Q: What does HSEsol give for TiGeSi2O8 (space group P3m1, trigonal)?
A: The calculated smallest direct gap is 6.323 eV.

Q: What does HSE06@PBE give for ZnSnO2 (space group P4mm, tetragonal) (under 3 GPa pressure)?
A: The calculated smallest direct gap is 2.154 eV.